{"formula": "HO₄ScSe", "sg": "No. 2", "xc": "r2SCAN", "conduction-band effective mass at 13° from [110] [m0]": 2.7, "electron effective mass in a direction tilted 18 degrees from the c axis [m0]": 3.3, "conduction-band effective mass at 22° from [1−10] [m0]": 5.2}
{"formula": "CrRb₃Sc₂Te₆", "sg": "No. 12", "xc": "r2SCAN+rVV10", "DOS-weighted average of E − E_VBM over occupied Te 5s states [eV]": -10.59, "Te 5p PDOS per atom integrated over occupied states": 4.8, "DOS-weighted average of E − E_VBM over occupied Te 5p states [eV]": -2.20}